Computed values

[r2SCAN+rVV10] bilayer of H-MoSTe (Te-Mo-S from the bottom) on MoSe2 in AbA AbA stacking, stacking notation starts at the bottom, capitals mark anions, common in-plane lattice imposed on the layers (remark: not checked against measurements): energy relative to AbA BcB stacking = 63.95 meV per unit cell, interlayer spacing between the facing atomic planes = 4.046 Å, electrostatic potential step (vacuum above minus below) = -1436.7 mV